First-principles data

PBEsol predicts that wurtzite AlN with Zr on 6.25% of the cation sites and compensating vacancies on 2.08% of the cation sites ((0001) film at -1% biaxial strain, one quasi-random Al44Zr3N48 cell) (remark: not checked against measurements) has a static permittivity perpendicular to c (at fixed strain) of 8.75 and a static permittivity along c (at fixed strain) of 12.53.
HSE06 gives indium-doped wurtzite GaN (41.7% of cation sites) (stress-free, one quasi-random Ga28In20N48 cell) (remark: not checked against measurements) a static permittivity perpendicular to c (at fixed strain) of 10.38 and a static permittivity along c (at fixed strain) of 11.53.
r2SCAN+rVV10 predicts that wurtzite Al0.75Sc0.25N with Zn on 2.08% of the cation sites and Zr on 2.08% of the cation sites (stress-free, one quasi-random Al34Sc12ZrZnN48 cell) has a static permittivity perpendicular to c (at fixed strain) of 9.31 and a static permittivity along c (at fixed strain) of 12.34.
HSE06 predicts that gadolinium-doped wurtzite AlN (16.7% of cation sites) (stress-free, one quasi-random Al40Gd8N48 cell) has a static permittivity perpendicular to c (at fixed strain) of 9.27 and a static permittivity along c (at fixed strain) of 11.39.